[r²SCAN+rVV10] (102) AlZn₂AgTe₄ surface [I4̄2m]: E_vac − E_VBM = 5.44 eV
[r²SCAN+rVV10] RbTe4 [P21/c]: magnetic moment per atom = 0.00 μB per atom
[r²SCAN] Sc₂TeS₂ [Immm]: V/N = 25.2 Å³ per atom
[r²SCAN] (210) Zn₂Ti₃O surface [P4₁32]: surface energy per unit area = 2.00 J m⁻²
[r²SCAN] GaSbO₄ [I4₁md]: magnetic moment per atom = 0.00 μB per atom
[r²SCAN+rVV10] (112) CaBaTe₄ surface [P4/nbm]: E_vac − E_VBM = 4.14 eV
[r²SCAN] FeNi8 [I4/mmm]: shear modulus = 108 GPa, Young's modulus E = 279 GPa
[r²SCAN] Cr₂B₃ [Cmcm]: mass per unit volume = 5.63 g/cm³, ΔE vs. competing phases = 11 meV per atom, cohesive energy (E_coh) = 5.48 eV atom⁻¹, density of states at the Fermi energy = 0.45 per eV per atom [experiment: density = 5.6 g/cm³ (orthorhombic)]